Computed values

According to PBE0-D3(BJ)/SMD//B3LYP-D4, the aqueous oxidation of the Si-H bond of Si(OSiH3)3-H (a cluster model of silicon's native oxide) by H2O2 with F⁻ (microsolvated by 3 additional waters, 1 M etchant with its components preassociated, oxidation via a stepwise route) (remark: this method missed its lab check) has a Gibbs energy of the reactant complex relative to the separated reactants (25 °C) of 33.4 kJ/mol, a Gibbs energy of the first transition state relative to the separated reactants (Si-O forms and H transfer, 25 °C) of 59.2 kJ/mol, a Gibbs energy of the intermediate relative to the separated reactants (adduct, 25 °C) of 51.5 kJ/mol, a Gibbs energy of the second transition state relative to the separated reactants (H-O forms, Si-H breaks, O-O breaks and 2 H transfers, 25 °C) of 89.3 kJ/mol and a Gibbs energy of the product complex relative to the separated reactants (25 °C) of -423.4 kJ/mol. According to rev-vdW-DF2, an ordered monolayer of the phosphonic acid C6H7O3P (R-PO(OH)2 → RPO3H* + ½ H2, R = phenyl) on pristine Cu(100) (molecular coverage 5.26 nm⁻², 2 per periodic cell) (remark: not checked against measurements; a proton has passed between the heads, so the equation gives their average form) has a reaction energy per molecule (from the uncoated surface and the gas, negative if favourable) of -1.69 eV and a reaction energy per area (from the uncoated surface and the gas, negative if favourable) of -8.9 eV/nm².